We ran MACE-MPA-0 (machine-learned potential) on InGaS3 (space group P63/mmc) and found that its bulk modulus K is 79 GPa.